crystal & case & method & remark & result \\
\hline
amorphous C$_{96}$H$_{54}$ (a-C:H, [H] = 36 at.%) & one NH3 molecule, site: one cell's bottleneck, ring: 27 C, center to nearest atom of undisturbed glass: 1.45 Å, shortest contact: H–H 1.68 Å & r²SCAN+rVV10 & the glass is a bond-switching model; for the intact gas, which may also react with the glass & diffusion jump length λ 8.4 angstrom; maximum host-atom displacement between the endpoints of the migration step 0.2 angstrom; barrier height of that single hop above the higher of its two minima, at coarser numerical settings 1.56 eV; single-jump E$_a$ from the more stable side (coarser settings) 1.65 eV \\
first intermediate in the aqueous cleavage of the Si-N bond of Si(NH2)F2-NHSiH3 (a cluster model of silicon nitride) by F⁻ & 3 further explicit waters, etchant at 1 mol/L, associative path; at this point: adduct & ωB97M-V/SMD//B3LYP-D4 & - & WBI of the Si–N bond to the leaving group 0.76; central Si atomic charge (IAO) 1.88 e; IAO-derived partial atomic charge on the N being displaced -1.19 e; Wiberg bond index (WBI) for the new Si-O bond 0.44 \\
amorphous mixed oxide of indium, gallium and zinc in the atomic proportions 3:1:2 & Ga atom (bonded to 4 O; 3.50 Å from the defect) at an O vacancy holding two H (charge +2; as one H on metal and a hydroxyl; the missing O was bonded to 2 In and 1 Ga; nearest metals Ga at 1.8 Å, In at 2.2 Å, In at 2.4 Å, Ga at 3.4 Å and Zn at 3.5 Å) & r2SCAN meta-GGA & not checked against measurements; a learned potential made the glass; without the cell's charged background, about 0.2 eV higher per unit of positive charge; with the core hole its sign may differ & initial-state Ga 1s core-level binding energy shift relative to the Ga average in the defect-free film 0.31 eV; initial-state Ga 1s core-level shift (CLS) from the same atom's binding energy in the pristine structure 0.14 eV \\
pristine IrO$_2$ (110) facet & surface Ir atom (bonded to 6 O; 1.2 Å below the surface's top heavy atom; one of 6 alike) & PBEsol ΔSCF on r²SCAN+rVV10 geometries & its lab check passed, but had no case like this; the thin slab distorts & Ir 4f7/2 CLS relative to the substrate component -0.16 eV \\
cleavage of the Ge-H bond in GeH(GeH$_3$)$_2$-H (Ge cluster model) by aqueous NH$_2$O⁻ & microsolvated by 3 additional H2O, c(etchant) = 1 mol/L, direct path without an adduct & ωB97M-V/C-PCM//B3LYP-D4 & this method missed its lab check; the change with temperature is unreliable; ωB97M-V's barriers for Ge and SiGe are far above those from measured etch rates & log10 of the Eyring rate constant per bond (s⁻¹) at 80 °C and 1 M etchant -6.2 \\
rutile TiO2 with 4 La for Ti and 2 O vacancies in 8 formula units & lowest arrangement found, stress-free, space group Cc & HSE06 on r²SCAN+rVV10 geometries & not checked against measurements; the rutile cell is probably only metastable; the rutile cell is partly reconstructed & theoretical band gap 4.56 eV \\
clean tungsten (110) versus OH-terminated amorphous InGaZnO$_4$ (6.9 OH/nm²) & initial uptake of tetrakis(dimethylamido)hafnium with no inhibitor, p$_{precursor}$ = 10 Pa & transition-state theory on r²SCAN+rVV10 (no better than guessing on published processes) & this method missed its lab check on sticking probabilities; first steps on ideal surfaces, not a film's selectivity; one patch of a glass that a learned potential made; the slab has a lower form; this approach missed its lab check on selectivity; uptake on InGaZnO4 may be too high; uptake on W(110) may be too high & orders of magnitude by which uptake on W(110) is faster than on InGaZnO$_4$ at 150 °C 0.0; orders of magnitude by which uptake on W(110) is faster than on InGaZnO$_4$ at 250 °C 0.0; orders of magnitude by which uptake on W(110) is faster than on InGaZnO$_4$ at 350 °C 0.0 \\
gaseous Mo(NtBu)Br & name: bromo(tert-butylimido)molybdenum & B2GP-PLYP-D3(BJ)//ωB97X-D3(BJ) & not checked against measurements; spin-contaminated & VIE 7.90 eV; adiabatic ionization potential 7.22 eV; vertical electron affinity 1.26 eV; adiabatic electron affinity (AEA) 1.37 eV; anion vertical detachment energy 1.42 eV \\